Computed values

Within DFT-HSE06, zinc-blende BeS [F-43m] is found to have a cell volume per atom of 14 Å³ per atom.